Simulation summary

Ag3RuF7 (Cm) by r²SCAN => effective mass of electrons 6.00 m_e
Ba2Cu2HfSe5 (C2/m) by r2SCAN+rVV10 => main component Vzz of the EFG tensor at Ba -7.06 ×10²¹ V/m², EFG asymmetry parameter η at the Ba site 0.95, magnitude of the Ba quadrupole coupling constant 40.3 MHz, highest-frequency Ba NQR line 23.0 MHz, main component Vzz of the EFG tensor at Cu 1.58 ×10²¹ V/m², EFG asymmetry parameter η at the Cu site 0.07